DFT results

formula	theory	remark	Sc-Cl distance to the leaving ligand in the reactant [Å]	total Wiberg-Mayer bond order to the leaving ligand	relaxed force constant of the bond that breaks [N/m]	Bader charge on the leaving ligand in the reactant [e]	electronic dissociation energy to unrelaxed fragments [kJ/mol]
gas-phase reaction ScCp2Cl → ScCp2 + Cl	PBE0-D3(BJ)	-	2.364	0.77	154	-0.74	512
gas-phase reaction ScCl → Sc + Cl	PBE0-D3(BJ)	a ground state's spin is unsure	2.251	1.02	208	-0.71	454